According to r²SCAN+rVV10, a sheet of WMoS4 (space group Cm) (2 layers) (remark: doubtful) has an ionization potential of 5.55 eV. At the HSE06 level, the (11-20) surface of ordered Mg0.5Zn0.5O (space group R3m) (6.5 Å film) shows an ionization potential of 6.67 eV. At the WC level, the (11-20) surface of ordered Cs0.5Rb0.5H (space group R-3m) (4.4 Å film) shows an ionization potential of 3.19 eV. At the PBE level, the (0001) surface of rhombohedral cadmium metastannate (20.0 Å film) shows an ionization potential of 6.28 eV. According to PBEsol, the (11-20) surface of Ga3PAs2 (space group P3m1) (9.9 Å film) has an ionization potential of 5.04 eV. At the PW91 level, the (110) surface of chalcopyrite magnesium silicon nitride (space group I-42d) (6.5 Å film) shows an ionization potential of 5.26 eV. According to LDA, the (0001) surface of β-silicon nitride (4.4 Å film) has an ionization potential of 6.03 eV. At the WC level, the (11-20) surface of 2H-SiC (space group P63mc) (4.6 Å film, hydrogen-capped) shows an ionization potential of 5.49 eV.